NaLiO4 (space group P2/m) by MACE-MPA-0 (machine-learned potential) -> G_Hill 15.68 GPa, Hill-averaged Young's modulus 42.07 GPa